{"compound": "amorphous InGaZnO4 (cooled at 3 K/ps)", "system": "nearest metal to an H on metal at an O vacancy holding two H (charge 0)", "method": "HSE06 ΔSCF on r²SCAN geometries", "remark": "not checked against measurements; a learned potential made the glass", "average Zn 2p binding energy shift for 4 sites occupied by Zn, with respect to the Zn average in the defect-free film [eV]": 0.06, "min. ΔBE(Zn 2p) (4 Zn sites, vs. mean Zn BE of the defect-free film) [eV]": -0.15, "Zn 2p core-level binding energy shift relative to the Zn average in the defect-free film (maximum over 4 sites where the atom is Zn) [eV]": 0.18, "Zn 2p binding energy shift scatter (1σ, 4 sites where the selected atom is Zn) [eV]": 0.15}
{"compound": "4H-CSi", "system": "V(Si)-F(C) associate, Si at the h site, C at the k site, total moment 1 μB for q = -2 and 0 μB for q = -3, metastable geometry for q = -3", "method": "HISS", "remark": "such values missed their lab check", "E_opt (vertical), electron photoionization to the conduction band from charge -3 [eV]": 0.91, "photon energy of vertical emission on hole capture at charge -3, if radiative [eV]": 2.78}
{"compound": "(111) face of silicon in which each topmost atom carries one OH", "system": "C atom (in C3H9Si; bonded to 3 H and Si; one of 3 alike) of the adsorbed product of the step O-H* + SiMe3(NMe2) → O-SiMe3* + HNMe2, surface concentration Γ = 0.87 nm⁻²", "method": "r²SCAN on r²SCAN+rVV10 geometries", "remark": "an idealized termination; the product may have lower forms", "atoms-in-molecules (AIM) charge on C in the ground state [e]": -0.76, "q_Bader(C) with the core hole (hole charge included) [e]": -1.43, "Bader electrons gained by the adsorbate upon core-hole creation (overestimates the charge transfer)": 0.09, "full span of initial-state C 1s XPS shifts within the set of like atoms (highest − lowest) [eV]": 0.33}
{"compound": "pristine tungsten (100) surface", "system": "one impact of a neutral 15 eV He atom, incidence ⊥ surface, top-layer W 0.90 Å off the incident axis, another W 1.31 Å off it at depth 1.5 Å, slab T = 0 K, depth from the top host atom (+ below, − above)", "method": "r²SCAN molecular dynamics", "remark": "one trajectory, not a mean", "shortest projectile–atom distance in the 13.7 fs snapshot [Å]": 1.52, "shortest projectile–atom distance in the 16.7 fs snapshot [Å]": 1.41, "shortest projectile–atom distance in the 22.5 fs snapshot [Å]": 1.69, "shortest projectile–atom distance in the 28.3 fs snapshot [Å]": 1.59, "shortest projectile–atom distance in the 36 fs snapshot [Å]": 2.74, "shortest projectile–atom distance in the 41 fs snapshot [Å]": 3.56}
{"compound": "Si-terminated bare CoSi2(111) surface (outermost trilayer Si-Co-Si)", "system": "surface Si atom (bonded to 3 Co and Si, and to Cl and Ti of the adsorbate; level with the adsorbate-free surface's top heavy atom) beside reacted TiCl4 (split into Cl3Ti (on Co and Si) and Cl (on Co and Si)), surface concentration Γ = 0.91 nm⁻²", "method": "RPBE ΔSCF on r²SCAN+rVV10 geometries", "remark": "its lab check passed, but had no case like this; other products may be lower", "Si 2p3/2 core-electron binding energy (CEBE) from E_F on a scale anchored to one measured line [eV]": 99.68, "Si 2p3/2 CLS relative to the substrate component [eV]": 0.18}
{"compound": "a-SiO2 surface, OH coverage 4.1 nm⁻²", "system": "reaction O-H* + Sn(NMe2)4 → O-Sn(NMe2)3* + HNMe2 (first ligand exchange), in-plane supercell area 1.45 nm²", "method": "rev-vdW-DF2//r²SCAN+rVV10", "remark": "not checked against measurements; one patch of a glass that a learned potential made", "E_ads of the unreacted molecule (negative = bound) [eV]": -1.58, "energy change on going from the separated reactants to the separated products [eV]": -1.46, "best-site reaction energy including product desorption, from separated reactants to separated products (best of the sites found) [eV]": -1.54, "ΔE_rxn from the separated reactants to the adsorbed products, prior to desorption [eV]": -1.87, "product desorption energy [eV]": 0.41}
{"compound": "reaction Ir(acac)3(g) + 3/2 SiH4(g) → Ir(s) + 3/2 SiH3OC(CH3)(CHC(CH3)(O))(g) + 3/2 Hacac(g)", "system": "Hacac: acetylacetone (enol), acac: acetylacetonate", "method": "optB88-vdW//rev-vdW-DF2", "remark": "this method missed its lab check, putting depositions too far uphill", "ΔE_elec of reaction [eV]": -1.34, "reaction free energy at 200 °C with each gas at 1 bar [eV]": -2.04, "reaction free energy at 300 °C with each gas at 1 bar [eV]": -2.20, "reaction free energy at 400 °C with each gas at 1 bar [eV]": -2.35}
{"compound": "cubic AlPd", "space_group": "P2_13", "system": "(210) face, outer planes as cut: AlPd/AlPd/Pd/Al at depths of 0.0/1.5/1.7/1.8 Å", "method": "RPBE//rev-vdW-DF2", "remark": "not checked against measurements", "vacuum work function [eV]": 4.10}
{"compound": "unsupported 6-cation-layer (010) slab cleaved from ferroelectric o-Hf0.5Zr0.5O2 (Pca21)", "system": "polarization along the c axis, alternating Hf/Zr layers, coverage of 2 HF per 27 Å² on each surface", "method": "one-shot HSE06 on r²SCAN+rVV10 orbitals and geometries", "remark": "not checked against measurements; sensitive to the arrangement of H; the k-mesh can miss a band edge", "electron affinity (EA) based on the bulk conduction band edge, averaged over the top and bottom surfaces [eV]": 2.89}
{"compound": "layered hexagonal (held flat) Al0.75Sc0.25N with Be on 18.8% of the cation sites and compensating vacancies on 6.25% of the N sites", "system": "stress-free, one quasi-random Al27Sc12Be9N45 cell", "method": "r²SCAN+rVV10", "average effective coordination number of N": 4.1, "average bond length of N [Å]": 1.929}
{"compound": "Ru(0001), with a quarter layer of O in hcp hollows (2×2)", "system": "C atom (bonded to 3 H and C; one of 3 alike) of intact adsorbed AlEt3, coverage 0.99 per nm²", "method": "r²SCAN on r²SCAN+rVV10 geometries", "atoms-in-molecules (AIM) charge on C in the ground state [e]": -0.04, "q_Bader(C) with the core hole (hole charge included) [e]": -1.09, "Bader electrons gained by the adsorbate upon core-hole creation (overestimates the charge transfer)": 0.42}
{"compound": "Si3≡C• dangling bond near the SiO2/4H-SiC polar-face interfaces, model 3", "system": "0.7 Å into the 4H-SiC from interface 2, the C face, (000-1), of 4H-SiC against SiO2, total charge 0, reaction: C• + H2 → C-H + H", "method": "HISS + transition-state theory with a kT/h prefactor", "remark": "one path at one site in one model; the same calculation in HSE06 missed its lab check", "log10 of the ZPE-corrected forward rate constant in s⁻¹ at 125 °C": 9.5, "log10 of the ZPE-corrected forward rate constant in s⁻¹ at 400 °C": 11.1, "log10(k_rev/s⁻¹) with zero-point energy correction at 125 °C": 9.6, "log10(k_rev/s⁻¹) with zero-point energy correction at 400 °C": 11.2}
{"compound": "Cu80Si20 in the amorphous state", "system": "melt-and-quench method", "method": "r²SCAN on PBEsol geometries", "remark": "a learned potential made the glass", "N(E_F) [states/(eV atom)]": 0.24}
{"compound": "c-In2O3", "system": "point defect S(O), net charge 0 e", "method": "r2SCAN meta-GGA", "Bader atomic charge at a single O site (distance to defect centre: 3.3 Å) [e]": -1.29, "average net Bader charge of 2 oxygen atoms at a distance of 3.4 Å from the defect centre [e]": -1.29, "average net Bader charge of 2 oxygen atoms at a distance of 3.6 Å from the defect centre [e]": -1.29, "Bader atomic charge at a single O site (distance to defect centre: 4.3 Å) [e]": -1.28, "Bader atomic charge at a single O site (distance to defect centre: 4.4 Å) [e]": -1.28, "Bader atomic charge at a single O site (distance to defect centre: 4.5 Å) [e]": -1.28}
{"compound": "ion-pair production in the gas phase (e + NbO(OH)3 → NbO(OH)2⁺ + OH⁻ + e)", "method": "ωB97M-V//ωB97X-D3(BJ)", "remark": "not checked against measurements", "0 K thermochemical limit for the reaction [eV]": 11.02}
{"compound": "substrate-free ZrO2 film 8 cation layers thick, cut parallel to the (-101) plane of the monoclinic P21/c crystal", "system": "2 F in place of one O, substitution density 3 per 35 Å² on each surface", "method": "r²SCAN+rVV10", "remark": "not checked against measurements", "ECN of cation layer 1 from each surface, averaged over the two sides": 5.7, "ECN of cation layer 2 from each surface, averaged over the two sides": 7.2, "ECN of cation layer 3 from each surface, averaged over the two sides": 6.7, "ECN of cation layer 4 from each surface, averaged over the two sides": 6.8}